## quartz-type germanium(IV) oxide, vanadium interstitial migration, path: the lowest for long-range travel along one line, charge +2
r²SCAN results
remark: a rival form or path lies close; the supercell may bias an open shell's anisotropy; not checked against measurements
slope of migration energy vs. tensile biaxial strain in the (001) plane: 8 meV/%
minimum strain derivative of the migration barrier over orientations, uniaxial stress along [100] (tensile strain positive): -29 meV/%
max. dE_m/dε over orientations (uniaxial stress ∥ [100], tensile ε > 0): 37 meV/%

## wurtzite GaN (P63mc), Mo migration by the interstitial mechanism, path: the lowest for long-range travel within one plane, charge +2
r²SCAN results
remark: a rival form or path lies close; the supercell may bias an open shell's anisotropy; not checked against measurements
slope of migration energy vs. tensile biaxial strain in the (001) plane: -30 meV/%
minimum strain derivative of the migration barrier over orientations, uniaxial stress along [100] (tensile strain positive): -45 meV/%
max. dE_m/dε over orientations (uniaxial stress ∥ [100], tensile ε > 0): 22 meV/%